Computed values

Formula, Symmetry, Case, experiment, Functional, Result
dhcp Al, P6_3/mmc, -, "Al (fcc, Fm-3m): shear modulus 25 GPa (298 K), Young's modulus 70 GPa", PBEsol, mean density of states in a window of roughly ±0.2 eV centred on EF 0.409 states/eV per atom; average Fermi velocity 12.68 10⁵ m/s; polycrystalline shear modulus in the Voigt-Reuss-Hill approximation 28.67 GPa; Young's modulus (Voigt–Reuss–Hill average) 76.81 GPa; elastic tensor component C11 127.6 GPa; elastic tensor component C12 61.82 GPa
CoGa, R-3m, -, -, PBE, mean density of states in a window of roughly ±0.2 eV centred on EF 0.747 states/eV per atom; average Fermi velocity 3.820 10⁵ m/s; near-EF spin polarization -43.04 %; max. atomic spin moment ms 0.767 Bohr magnetons
Ga2AlNAs2, P3m1, -, -, LDA, mean density of states in a window of roughly ±0.2 eV centred on EF 0.070 states/eV per atom; polycrystalline shear modulus in the Voigt-Reuss-Hill approximation 41.86 GPa; Young's modulus (Voigt–Reuss–Hill average) 109.1 GPa; elastic tensor component C11 142.3 GPa; elastic tensor component C12 72.01 GPa; elastic tensor component C13 51.25 GPa
CoNiPt2Si4, Pm, "biaxially strained by +4.5% in the (001) plane, cell otherwise fixed", -, r2SCAN, mean density of states in a window of roughly ±0.2 eV centred on EF 0.323 states/eV per atom